{"compound": "RhAl (CsCl prototype), Σ5 (310)[001] symmetric tilt GB, Nb on Rh site", "system": "Rh substitutional site, 1.3 Å off the boundary plane, 1 solute/0.84 nm²", "method": "r2SCAN", "remark": "not checked against measurements", "E_seg vs. substitutional solute in bulk RhAl (E_seg < 0: segregation favored) [eV]": -1.15}
{"compound": "Ni on the Al site at the coincidence interface between RhAl(110) and O-terminated α-quartz SiO2(0001)", "system": "one solute atom per 1.25 nm², with SiO2 strained 0.9% and -1.1% to fit a 10:6 surface-cell match at 0° rotation", "method": "r2SCAN", "remark": "not checked against measurements; an idealized interface, with no sites tried inside the SiO2; the partner has distorted", "min E_seg vs. substitutional solute in bulk RhAl (E_seg < 0: segregation favored) [eV]": 0.58}